When Sc$_2$SeTe$_2$ [R$\bar{3}$m] ((0001) biaxial strain, ε$_∥$ = +2.4%, ε$_⊥$ = 0) is calculated with r2SCAN+rVV10, the energy relative to the unstrained structure is 10.21 meV/atom and the average in-plane stress (tensile positive) is 2.359 GPa.